Calculated properties

## Y7In (Fm-3m)
r²SCAN results
interband imaginary permittivity ε″ at 0.5 eV: 103
interband imaginary permittivity ε″ at 0.75 eV: 56
interband imaginary permittivity ε″ at 1 eV: 34
interband imaginary permittivity ε″ at 1.25 eV: 34
interband imaginary permittivity ε″ at 1.5 eV: 23
interband imaginary permittivity ε″ at 2 eV: 11

## NbPS (Immm)
r²SCAN results
interband imaginary permittivity ε″ at 3 eV: 18
interband imaginary permittivity ε″ at 5 eV: 16

## hexagonal indium tin antimonide (InSnSb) (P6₃mc)
r2SCAN+rVV10 results
interband imaginary permittivity ε″ at 0.5 eV: 46
interband imaginary permittivity ε″ at 0.75 eV: 27
interband imaginary permittivity ε″ at 1 eV: 54
interband imaginary permittivity ε″ at 1.25 eV: 74
interband imaginary permittivity ε″ at 1.5 eV: 64
interband imaginary permittivity ε″ at 2 eV: 28

## tetragonal zirconium silicon selenide (P4/nmm)
r²SCAN results
interband imaginary permittivity ε″ at 0.5 eV: 67
interband imaginary permittivity ε″ at 0.75 eV: 29
interband imaginary permittivity ε″ at 1 eV: 17
interband imaginary permittivity ε″ at 1.25 eV: 9.9
interband imaginary permittivity ε″ at 1.5 eV: 8.8
interband imaginary permittivity ε″ at 2 eV: 11

## InAlSe2 (I4/mcm)
r2SCAN+rVV10 results
interband imaginary permittivity ε″ at 0.5 eV: 14
interband imaginary permittivity ε″ at 0.75 eV: 8.2
interband imaginary permittivity ε″ at 1 eV: 5.1
interband imaginary permittivity ε″ at 1.25 eV: 3.8
interband imaginary permittivity ε″ at 1.5 eV: 3.1
interband imaginary permittivity ε″ at 2 eV: 2.7

## tetragonal Pt₂ThB₂C (I4/mmm)
r²SCAN results
interband imaginary permittivity ε″ at 0.5 eV: 45
interband imaginary permittivity ε″ at 0.75 eV: 26
interband imaginary permittivity ε″ at 1 eV: 15
interband imaginary permittivity ε″ at 1.25 eV: 9.8
interband imaginary permittivity ε″ at 1.5 eV: 12
interband imaginary permittivity ε″ at 2 eV: 12

## monoclinic scandium zirconium phosphide (Sc₅ZrP₆) (C2/m)
r²SCAN results
interband imaginary permittivity ε″ at 3 eV: 12
interband imaginary permittivity ε″ at 5 eV: 10

## rhombohedral Co-Ir-Zn compound CoIr₂Zn (R3m)
r²SCAN results
interband imaginary permittivity ε″ at 3 eV: 14
interband imaginary permittivity ε″ at 5 eV: 7.0